DFT results

PBE predicts that RhAl [P3m1] has an elastic stiffness c13 of 79.42 GPa, an elastic stiffness c33 of 327.5 GPa, an elastic stiffness c44 of 33.66 GPa, a ν<sub>H</sub> of 0.322, a longitudinal wave velocity of the polycrystalline aggregate of 5.497 km s⁻¹ and a shear sound speed (polycrystalline) of 2.815 km s⁻¹. PBE predicts that Zn<sub>2</sub>HgMgS<sub>4</sub> [P3m1] has an elastic stiffness c13 of 39.43 GPa, an elastic stiffness c33 of 114.0 GPa, an elastic stiffness c44 of 18.54 GPa, a ν<sub>H</sub> of 0.333, a longitudinal wave velocity of the polycrystalline aggregate of 4.491 km s⁻¹ and a shear sound speed (polycrystalline) of 2.248 km s⁻¹.